TlLaF4 (P4/mmm) was studied in MS2, where its theoretical smallest valence-to-conduction band gap at the same k-point equals 4.290 eV.
cubic Mg2Si (#225) ((001) in-plane biaxial strain of +2%) was studied in HSE06, where its theoretical smallest valence-to-conduction band gap at the same k-point equals 2.261 eV, its strain energy E_s equals 7.287 meV per atom and its average in-plane stress (tensile positive) equals 2.663 GPa. In experiments on unstrained Mg2Si (antifluorite, Fm-3m), the smallest direct gap is 2.27 eV (E0 transition at k = 0, tentative assignment, electroreflectance).